Computed values

According to PBE, Cs2TaNbO6 (Fm-3m) has a formation energy from the elements of -2.30 eV/atom.
According to MACE-MPA-0 (machine-learned potential), Ta2NbC3 (Pmc2_1) has a formation energy from the elements of -0.13 eV/atom.
At the PET-MAD-S 1.6 (machine-learned potential) level, MoPtS4 (P-3m1) (remark: doubtful: it includes the strain energy of another functional's geometry) shows a formation energy from the elements of -0.39 eV/atom.
According to rev-vdW-DF2, SbBN2 (Cmm2) has a formation energy from the elements of 0.24 eV/atom.
According to r2SCAN, Ga3In2Sb5 (R3m) has a formation energy from the elements of -0.21 eV/atom.
According to PBEsol, In3AlO6 (Cm) has a formation energy from the elements of -1.83 eV/atom.
At the PBE level, HfZrN2 (P-6m2) shows a formation energy from the elements of -1.69 eV/atom.
According to SCAN, Al3PN2 (Cmc21) (remark: doubtful: it includes the strain energy of another functional's geometry) has a formation energy from the elements of -1.24 eV/atom.
According to PBEsol, MnFe2PtNi8 (Pmm2) has a formation energy from the elements of -0.11 eV/atom.
According to LDA, Li6CTe (P-6m2) has a formation energy from the elements of -0.15 eV/atom.
According to PBE, Li4In2PbSn (R-3m) has a formation energy from the elements of -0.30 eV/atom.
According to RPBE, Pt2GeSi (Pmc2_1) (remark: doubtful: it includes the strain energy of another functional's geometry) has a formation energy from the elements of -0.51 eV/atom.